Computed values

rev-vdW-DF2 run on H(ads) on RuAl(100) (Al termination, CO precoverage 11.2 nm⁻²), periodic surface cell of 1.07 square nanometres (remark: this method missed its lab check on clean surfaces; an adsorbed state may be short-lived) finished: formation energy relative to H2(g) = -0.19 eV, E_ads − E_ads(clean surface), positive if weaker = 0.00 eV